DFT results

Crystal  Space group  Case  Functional  Computed band gap [eV]
tetragonal Cs2GeF2Cl4(100) surface  I4/mmm, no. 139  film 14.0 angstroms in thickness  HSEsol+SOC  4.66
hexagonal Mg3Ir2PdIn3  P-62m, no. 189  -  r2SCAN+SOC  0.00